Simulation summary

crystal & case & theory & remark & increase in Gibbs energy at 25 °C across the pair of points setting the barrier in ωB97M-V [kJ/mol] \\
\hline
cleavage of the Si–H bond in the Si(SiH₃)(OH)₂–H cluster model of silicon by F⁻ in aqueous solution & 3 further explicit waters, etchant at 1 mol/L, associative path & B3LYP-D4/C-PCM & this method missed its lab check & 84.3 \\